Formula & Symmetry & Case & Theory & Remark & Result \\
\hline
wurtzite ZnO & P63mc & Pb on Zn's site & r2SCAN & - & unpaired electron number in the q = +2 state 0.0; unpaired electron number in the q = +1 state 1; unpaired electron number in the q = 0 state 0.0; local magnetic moment on the Pb atom in charge state +1, within its PAW sphere 0.14 Bohr magnetons \\
pristine ($\bar{1}$11) facet of m-HfO$_2$ & - & one impact of a neutral 25 eV H atom, incident along the normal, aimed at a point 0.1 Å from the highest Hf atom, on a line that passes 1.69 Å from O at the top and 0.10 Å from Hf 0.9 Å below the top, slab at 0 K, at the moment of the greatest force on the projectile & PBEsol on r²SCAN geometries & not checked against measurements; one trajectory, not a mean & E$_{pot}$ − E$_{pot}$(slab at rest, projectile at ∞) 24.17 eV \\
the gas-phase reaction BiCl2(OH) → BiCl2 + OH & - & - & CCSD(T)//PBE0-D3(BJ) & not checked against measurements & BDE at 298 K 303.4 kJ/mol \\
[TaO(C$_4$H$_5$O$_4$)(OH)$_2$(H$_2$O)$_2$](aq) & - & octahedral, singlet, ligand bound by 1 carboxyl O, protonated at carboxyl O; ligand, in any protonation state: succinate & ωB97M-V/SMD//B3LYP-D4 with 12 explicit outer waters & - & combined IAO charge of all outer-sphere H2O molecules 0.18 e \\
CH$_3$CH(CH$_3$)O(ads) → CH$_3$C(CH$_3$)O(ads) + H(ads) on the Cu(111) surface & - & - & rev-vdW-DF2 & this method missed its lab check & E$_a$ from the adsorbed reactant 1.13 eV \\
cubic W (tungsten) & #229 & pure shear stress on the (110) plane in the [1$\bar{1}$0] direction & PBEsol & not checked against measurements & engineering shear strain at peak shear stress 16.5 % \\
Na/h-BN (one Na atom, pristine unsupported monolayer) & - & - & rev-vdW-DF2 on r²SCAN+rVV10 geometries & not checked against measurements & barrier to cross the sheet from its landing position 9.27 eV \\
polar o-Hf$_{0.5}$Zr$_{0.5}$O$_2$ with 12.5% of the cations replaced by Sm and 3.12% of the O sites left vacant as compensation & - & zero pressure, one Hf$_{14}$Zr$_{14}$Sm$_4$O$_{62}$ SQS & LDA & the polar phase is strongly distorted & mean static k value at fixed strain 30.6; ε$_{aa}$(0) at fixed strain, a being the long axis 22.6; low-frequency dielectric constant along [010], clamped cell 29.5; static dielectric constant along the polar c axis at fixed strain 39.6 \\
gaseous Mo(NtBu)2Br2 & - & name: dibromobis(tert-butylimido)molybdenum & binary-encounter-Bethe (BEB) theory on Hartree-Fock orbitals with an ωB97M-V threshold & not checked against measurements; Hartree-Fock's electronic state may differ from DFT's & total electron impact ionisation cross-section at 70 eV 35.7 Å²; total electron impact ionisation cross-section at 100 eV 34.7 Å²; total electron impact ionisation cross-section at 200 eV 27.5 Å²; total electron impact ionisation cross-section at 500 eV 16.1 Å²; total electron impact ionisation cross-section at 1000 eV 9.71 Å² \\
amorphous multicomponent oxide with In, Ga and Zn cations in a mole ratio of 2:2:1 & - & O atom (bonded to 1 In, 1 Ga and 1 Zn at 1.82 to 2.24 Å), pristine, quenched model 1 & HSE06 on r²SCAN geometries & such values missed their lab check; a learned potential made the glass & electric quadrupole coupling constant C_Q of the O-17 nucleus 6.69 MHz \\
vacancy on the O sublattice at the 180° ferroelectric domain wall on (100) in polar orthorhombic (Pca2₁) Hf$_{0.5}$Zr$_{0.5}$O$_2$ & - & with the tetragonal pattern reversed and the polar layers in register, cations ordered in planes that alternate along c, charge 0, defect at (0.25, 0.75, 0.25) of the non-polar parent's cell, 3-fold O site, one defect per 51 Å² of wall, wall moving with oxygen crossing the cation plane & HSE06 on r²SCAN+rVV10 geometries & not checked against measurements & intrinsic domain-wall motion barrier (no defect) for the same wall area 0.106 eV \\
B1 magnesium oxide & - & P dopant on an O site, net spin moment: 2 μB for charge +1, 1 μB for charge 0 & DD-r²SCAN & such values missed their lab check & Franck–Condon shift d$_{FC}$ in charge state +1, from the geometry of charge state 0 1.11 eV; Huang-Rhys parameter for charge state +1, from the relaxed geometry of charge state 0 18; effective vibrational quantum ħΩ at charge +1 along the generalized coordinate Q between charge states +1 and 0 51 meV; Franck–Condon shift d$_{FC}$ in charge state 0, from the geometry of charge state +1 1.16 eV; Huang-Rhys parameter for charge state 0, from the relaxed geometry of charge state +1 19; effective vibrational quantum ħΩ at charge 0 along the generalized coordinate Q between charge states +1 and 0 52 meV \\
amorphous TiO$_2$ surface bearing 4.1 OH groups per nm² & - & reaction O-H* + HfCl4 → O-HfCl3* + HCl at a full inhibitor layer of butanethiol (bound by BuSH + OH* → C4H9S* + H2O; 2.7 per nm²), lateral cell area 1.46 nm², under 10 Pa of gas & transition-state theory on HSE06-D3(BJ)//r²SCAN+rVV10 & not checked against measurements; an unconfirmed saddle; one patch of a glass that a learned potential made; with estimated vibrations & log₁₀ of the net reaction rate per surface site (s⁻¹) at 150 °C, side reactions ignored -1.5; log₁₀ of the net reaction rate per surface site (s⁻¹) at 250 °C, side reactions ignored 1.8; log₁₀ of the net reaction rate per surface site (s⁻¹) at 350 °C, side reactions ignored 3.7 \\
HfO$_2$ in the antipolar Pbca structure, dual-substituted on the cation sublattice with 12.5% Sc and 12.5% Ta & - & zero pressure, one Hf$_{24}$Sc$_4$Ta$_4$O$_{64}$ SQS & r²SCAN+rVV10 & - & effective coordination number of O 3.4; average length of bonds to O 2.118 Å \\
β-phase Si$_3$N$_4$ (10$\bar{1}$0) surface functionalized with NH$_2$ at 4.5 groups/nm² and NH at 4.5 groups/nm² & - & etch step (*N)3Si(NH2) + HF(g) → (*N)3SiF + NH3(g) (HF replacing NH2), 1.32 nm² supercell & r²SCAN+rVV10 & - & post-reaction outward dipole of the simulation cell minus that of the pre-reaction surface (any gas-phase product excluded) -0.12 e Å \\
oxygen vacancy (V_O) in the vicinity of the Al$_2$O$_3$/GaN(0001) interface & - & 2.7 Å into the amorphous Al2O3 from interface 1, the Ga face, (0001), of GaN against Al2O3, total charge 0, reaction: the O vacancy + H2 → 2 H on its cations & r²SCAN+rVV10 & one path at one site in one model; the reactants have a lower arrangement; not checked against measurements & E$_{IS}$ relative to neutral site + H$_2$(g) 0.78 eV \\